DFT results

| Crystal | Space group | Method | Result |
|---|---|---|---|
| NaLa$_2$GaS$_5$ | Cmc2$_1$, No. 36 | r2SCAN shifted to the HSE06 gap | refractive index at 589 nm (along a) 2.67; refractive index at 589 nm (along b) 2.60; refractive index at 589 nm (along c) 2.66 |
| Cr$_3$Ti$_4$(PO$_4$)$_6$ | P$\bar{1}$, No. 2 | r2SCAN+U shifted to the HSE06 gap | refractive index at 589 nm (at 57° from c) 1.79; refractive index at 589 nm (at 29° from a) 1.82; refractive index at 589 nm (at 39° from b) 1.84 |
| LaPrI$_6$ | Amm2, No. 38 | r2SCAN+rVV10 shifted to the HSE06 gap | refractive index at 589 nm (along a) 2.46; refractive index at 589 nm (along b) 2.47; refractive index at 589 nm (along c) 2.33 |
| Cs$_2$Ag$_2$PaSe$_4$ | C2/m, No. 12 | r2SCAN+rVV10 shifted to the HSE06 gap | refractive index at 589 nm (nearly perpendicular to the ab plane) 2.34; refractive index at 589 nm (along b) 2.45; refractive index at 589 nm (at 8° from a) 2.51 |
| Na3Er2SbTe6 | C2/m | r2SCAN+rVV10 shifted to the HSE06 gap | refractive index at 589 nm (perpendicular to the ab plane) 3.17; refractive index at 589 nm (along b) 3.71; refractive index at 589 nm (along a) 3.74 |
| C$_9$H$_{10}$AgNO$_2$ | P2$_1$, No. 4 | r2SCAN+rVV10 shifted to the HSE06 gap | refractive index at 589 nm (at 18° from c) 1.76; refractive index at 589 nm (along b) 1.78; refractive index at 589 nm (at 34° from a) 1.89 |
| RbMnSnBr$_5$ | C2/c, No. 15 | r2SCAN+U+rVV10 shifted to the HSE06 gap | refractive index at 589 nm (nearly perpendicular to the bc plane) 2.01; refractive index at 589 nm (along b) 2.02; refractive index at 589 nm (at 5° from c) 2.08 |
| RbMnAs2O7 | P-1 | r2SCAN+U shifted to the HSE06 gap | refractive index at 589 nm (at 20° from c) 1.74; refractive index at 589 nm (at 41° from a) 1.82; refractive index at 589 nm (at 29° from b) 1.86 |
| Sr$_{12}$Zn$_2$Co$_6$O$_{25}$ | C2/m, No. 12 | r2SCAN+U shifted to the HSE06 gap | refractive index at 589 nm (along b) 1.54; refractive index at 589 nm (along a) 1.61; refractive index at 589 nm (perpendicular to the ab plane) 2.45 |
| Ag$_5$IF$_4$ | C2/m, No. 12 | r2SCAN shifted to the HSE06 gap | refractive index at 589 nm (along b) 2.29; refractive index at 589 nm (nearly perpendicular to the ab plane) 2.41; refractive index at 589 nm (at 8° from a) 2.61 |
| TlSrScCl$_6$ | P$\bar{3}$1c, No. 163 | r2SCAN+rVV10 shifted to the HSE06 gap | refractive index at 589 nm (across c) 1.81; refractive index at 589 nm (along c) 1.79 |
| SbBO$_3$ | C2/c, No. 15 | r2SCAN+rVV10 shifted to the HSE06 gap | refractive index at 589 nm (at 6° from a) 1.90; refractive index at 589 nm (along b) 1.95; refractive index at 589 nm (nearly perpendicular to the ab plane) 1.99 |